Computed values

At the r²SCAN level, monoclinic violet tungsten oxide shows a spin magnetic moment μ<sub>S</sub> on the tungsten atom of 0.00 μB.